DFT results

transition-state theory on r²SCAN+rVV10 predicts that the reaction O-H* + HfCpCl3 → O-HfCl3* + CpH (HfCpCl3 = trichloro(cyclopentadienyl)hafnium) at a full inhibitor layer of aniline (bound by aniline + OH* → C6H6N* + H2O; 4.2 per nm²) on amorphous HfO2 surface with an OH density of 6.7 nm⁻² (A = 1.19 nm², P = 10 Pa) (remark: not checked against measurements; a surface atom is drawn up, over an unknown barrier; from a constrained structure, not a true saddle; one patch of a glass that a learned potential made; the inhibitors move aside, over an unknown barrier; with estimated vibrations) has a log10 of the frequency factor for reaction of the adsorbed molecule in s⁻¹ at 250 °C of 12.0 and a log10 of the forward rate constant from the adsorbed state (s⁻¹) at 250 °C of -22.7.
transition-state theory on r²SCAN+rVV10 gives the reaction [C6H5N]H* + AlH3(NMe3) → [C6H5N]AlH2(NMe3)* + H2 (AlH3(NMe3) = trihydrido(trimethylamine)aluminium) at a full inhibitor layer of aniline (bound by aniline → C6H6N* + ½ H2; 5.4 per nm²) on Cu(111) (clean surface) (A = 1.48 nm², P = 10 Pa) (remark: not checked against measurements; from a constrained structure, not a true saddle; with estimated vibrations) a log10 of the frequency factor for reaction of the adsorbed molecule in s⁻¹ at 250 °C of 12.3 and a log10 of the forward rate constant from the adsorbed state (s⁻¹) at 250 °C of -29.2.